Calculated properties

Q: What does r²SCAN+U+rVV10 give for BiCuNi2O6 (space group Ibca)?
A: The crystallographic density D_x is 7.31 g/cm3, the energy above the convex hull of competing phases is 76 meV atom⁻¹ and the DOS at the Fermi level is 0.16 per eV per atom.

Task: estimate the HSE06 result for Be6Al2O9 (space group P-31m, No. 162).
Answer: crystallographic density D_x 3.30 g/cm3 and energy above the convex hull of competing phases 60 meV atom⁻¹

Q: What does r²SCAN+rVV10 give for BaNdAgTe3 (space group Cmcm)?
A: The crystallographic density D_x is 6.43 g/cm3 and the energy above the convex hull of competing phases is -46 meV atom⁻¹.

Task: estimate the r²SCAN result for VSi2N4 (space group P63/mmc, No. 194).
Answer: crystallographic density D_x 3.81 g/cm3, energy above the convex hull of competing phases 91 meV atom⁻¹ and cohesive energy of the solid 5.89 eV per atom

Task: estimate the r²SCAN result for Au2RuO5 (space group Cmmm, No. 65).
Answer: crystallographic density D_x 8.13 g/cm3, energy above the convex hull of competing phases 45 meV atom⁻¹, cohesive energy of the solid 3.91 eV per atom and DOS at the Fermi level 0.21 per eV per atom

Task: estimate the r²SCAN result for SrZr2VN5 (space group P21/c, No. 14).
Answer: crystallographic density D_x 5.12 g/cm3, energy above the convex hull of competing phases -36 meV atom⁻¹ and cohesive energy of the solid 6.22 eV per atom

Q: What does r²SCAN give for KSiB3 (space group R-3m, No. 166)?
A: The crystallographic density D_x is 2.56 g/cm3, the energy above the convex hull of competing phases is 14 meV atom⁻¹ and the cohesive energy of the solid is 4.92 eV per atom.

Task: estimate the r²SCAN+rVV10 result for MgMoF8 (space group P-3, No. 147).
Answer: crystallographic density D_x 3.27 g/cm3, energy above the convex hull of competing phases 49 meV atom⁻¹ and cohesive energy of the solid 4.50 eV per atom